interstitial C in a bcc Mo Σ27 (1 -4 1)/(-11 -4 5) asymmetric GB with 35.4° misorientation (number 43 of 67 candidate sites, most stable first, ranked by a machine-learned force field, solute areal density 0.79 nm⁻²) was studied in LAK + Landauer transport (remark: the same calculation in r2SCAN missed its lab check on pure metals' clean boundaries), where its solute-induced increase in specific grain boundary resistance equals 0.114 fΩ m², its resistance-area product equals 1.11 fΩ m², its mean electron reflectivity seen from the (1 -4 1) grain equals 57.0 %, its mean electron reflectivity seen from the (-11 -4 5) grain equals 56.2 % and its Landauer–Büttiker conductance per unit area equals 0.5099 ×10¹⁵ S/m².
Within r2SCAN + Landauer transport, the Cu-containing Σ7 (0001) CSL twist boundary in hcp Ru (occupying Ru lattice sites, 0.75 solutes per nm²) (remark: this method missed its lab check on pure metals' clean boundaries; may not be converged) is found to have a solute-induced increase in specific grain boundary resistance of 0.007 fΩ m², a resistance-area product of 0.634 fΩ m², a ⟨R⟩, average electron reflection probability of 51.7 % and a Landauer–Büttiker conductance per unit area of 0.8148 ×10¹⁵ S/m².
Mg at the Σ9 (221)[1-10] symmetric tilt grain boundary in fcc Cu (substituting for Cu, 5.21 solute atoms per nm²) was studied in r2SCAN + Landauer transport (remark: this method missed its lab check on pure metals' clean boundaries; the solute changed the boundary's structure; may not be converged), where its solute-induced increase in specific grain boundary resistance equals -0.079 fΩ m², its resistance-area product equals 0.171 fΩ m², its ⟨R⟩, average electron reflection probability equals 16.3 % and its Landauer–Büttiker conductance per unit area equals 0.9538 ×10¹⁵ S/m².
Within LAK + Landauer transport, Ru_Ni substitution at the Σ3 (112)[1-10] STGB in CsCl-type NiAl (4.98 at/nm² of solute) (remark: the same calculation in r2SCAN missed its lab check on pure metals' clean boundaries; may not be converged) is found to have a solute-induced increase in specific grain boundary resistance of 0.384 fΩ m², a resistance-area product of 0.690 fΩ m², a ⟨R⟩, average electron reflection probability of 41.9 % and a Landauer–Büttiker conductance per unit area of 0.6074 ×10¹⁵ S/m².